Calculated properties

PBE0-D3(BJ)//ωB97X-D3(BJ) predicts that the gas-phase dissociative ionization e⁻ + SnH2(NMe2) → SnH(NMe2) + H⁺ + 2 e⁻ (remark: not checked against measurements) has a thermochemical threshold energy at 0 K of 15.13 eV.

r2SCAN-D4//ωB97X-D3(BJ) predicts that the reaction Zn(OAc)(g) + e⁻ → Zn⁺(g) + OAc(g) + 2e⁻ (remark: not checked against measurements) has a thermochemical threshold energy at 0 K of 11.40 eV.